Calculated properties

PuNaRb2OF5 (space group I4mm)
functional: r2SCAN
ab-plane effective electron mass: 50 m0

AgNa5Br6 (space group C2/m)
functional: r2SCAN+rVV10
me* (3° from [101]): 0.33 m0
effective electron mass m*e (⊥ to that direction): 0.35 m0